According to PBE0-D3(BJ)//ωB97X-D3(BJ), gaseous Ta(NEtMe) (name: (ethylmethylamido)tantalum) (remark: the singlet is spin-contaminated, so the true gap is probably about twice this) has a triplet-to-singlet electronic energy change of 0.31 eV.

According to r2SCAN+rVV10, a free-standing ZrO2 slab (parent phase: tetragonal P42/nmc, orientation: (100), cation layers: 8) (indices w.r.t. 3.6×3.6×5.2 Å cell, O swapped for 2 F on both sides, 2× per side per 37 Å²) (remark: not checked against measurements) has an out-of-plane distance between metal-ion layers 1 and 2, numbered from each free surface and averaged over the two of 1.719 Å, an out-of-plane distance between metal-ion layers 2 and 3, numbered from each free surface and averaged over the two of 1.817 Å, an out-of-plane distance between metal-ion layers 3 and 4, numbered from each free surface and averaged over the two of 1.784 Å and an out-of-plane distance between metal-ion layers 4 and 5, numbered from each free surface and averaged over the two of 1.811 Å.

At the r2SCAN+rVV10 level, phenol adsorbed on Si(100)-(2×1), with one OH and one H on each dimer, and every OH on the same side of the row (molecular adsorbate, areal density 0.85 nm⁻²) shows a distortion energy of the surface on adsorption of 0.07 eV, a distortion energy of the adsorbate, E_dist,ads of 0.02 eV, a ΔE_int of the deformed adsorbate and slab of -0.91 eV and a ΔEc,nl on adsorption (nonlocal dispersion term) of -0.27 eV.

At the HISS level, interstitial O in amorphous In-Ga oxide (In:Ga = 3:1) (at a site where it rests at charge 0 as a peroxide ion, with O bonded to In at 2.09 Å, In at 2.23 Å, and O bonded to In at 2.20 Å, In at 2.22 Å, Fermi level at the conduction band minimum, against ½O2) (remark: a learned potential made the glass; not checked against measurements, and a related check on crystals missed; a single hole may be bound too weakly; one site in one model) shows an energy required to form the defect in charge state -1 of 0.29 eV.

At the PBEsol at r2SCAN's lattice level, substitutional silicon on the hafnium site complexed with an oxygen self-interstitial (Si_Hf–O_i) in m-HfO2 (charge -2, at a 3-fold site of O, C1 symmetry, local vibrational mode: the highest of 3, mainly a stretch of O-Si) (remark: its lab check passed, but had no case like this) shows a harmonic frequency of 940 cm-1.

At the rev-vdW-DF2 level, BHCl2(ads) → BHCl(ads) + Cl(ads) on the Mo(321) surface (remark: not checked against measurements) shows an energy change of the surface reaction, each species adsorbed on its own of -1.28 eV.

According to rev-vdW-DF2, SiN(C(CH3)(NCH(CH3)2))(CH(CH3)2) bound to the (111) facet of Cu (remark: this method missed its lab check) has a formation energy referenced to gas-phase CH4, NH3, SiH4 and H2 of 5.65 eV.

According to rev-vdW-DF2 with HSE06 band edges, an interstitial potassium atom (K_i) in CuAu-ordered Ga0.5Al0.5As (ordered alloy, chemical potentials referenced to the elemental phases) (remark: a lower state may be missing; not checked against measurements) has a formation energy ΔEf with the Fermi level at the center of the bandgap of 2.44 eV and a stable charge state q at midgap EF of 1 e.